Calculated properties

Compound & Space group & System & measured & Method & Remark & Result \\
\hline
Al$_{2}$GeN$_{4}$Zn & I-42m & - & - & first-order quasi-harmonic phonons in HSE06 (with r2SCAN's k-mesh correction) & - & volume at 300 K with vibrations by HSE06 10.94 Å³ per atom; share of the positive part of the expansion at 300 K that modes with a negative Grüneisen parameter cancel, by HSE06 2 % \\
CsPbLaF6 & P3 & - & - & PBE0 & - & electronic permittivity 2.67; lowest optical vibration at Γ 36 cm⁻¹; highest vibration at Γ, with the longitudinal shift 392 cm⁻¹ \\
Ba$_{3}$O$_{8}$Ta$_{2}$ & R-3m & - & - & r2SCAN & - & net magnetic moment 0.00 μB per atom \\
gallium orthoarsenate & P2/c & - & GaAsO4 (P3121): formation enthalpy -240.6 kcal/mol (298 K) & r2SCAN & - & formation energy -1.61 eV per atom \\
BNZr$_{2}$ & Cmcm & - & - & r2SCAN & - & phonon-limited resistivity at 300 K along the best direction 25.67 μΩ cm \\
V2Si2O7 & P-1 & - & - & Boltzmann equation in the hybrid HSE06 & without scattering by spins & ratio of the best direction's lattice thermal conductivity to the worst's at 300 K by the Boltzmann equation in HSE06 1.05; lattice thermal conductivity in its worst direction at 300 K by the Boltzmann equation in HSE06 6.20 W/(m K); mean lattice thermal conductivity in HSE06 at 300 K 6.4 W/(m K) \\
Au$_{2}$Pb$_{2}$Pd & C2/c & - & - & r2SCAN & - & volume 21.5 Å³ per atom \\
KSbO3 & R-3 & - & - & r2SCAN with the gap of HSE06, with independent particles & - & film's extinction coefficient k at 365 nm 0.00; film's refractive index n at 365 nm 1.80 \\
Ag$_{2}$P$_{2}$Si & I-42d & - & - & r2SCAN & - & hole mass in the heaviest direction 0.40 mₑ; holes' distance to the next band at their edge 0.94 eV; holes' least distance to the next band, among the states near their edge 0.87 eV; distance from the holes' edge to the other spin's 0.00 eV \\
Cd3BeS4 & I-42m & - & - & a model fitted to full electron-phonon transport (PBEsol, on bands fitted to HSE06's) & - & best power factor with electrons, as a mean over directions, by a model fitted to full matrix elements 3.8 μW/(cm K²) \\
Co$_{3}$Ga$_{2}$Ta & P-3m1 & (11-20)-oriented surface & - & r2SCAN & - & work function 4.66 eV \\
As$_{2}$BaCu$_{2}$O$_{8}$ & P2$_{1}$/c & - & - & r2SCAN & - & density 4.95 g/cm³; energy above competing phases 10 meV/atom; cohesive energy 4.52 eV/atom \\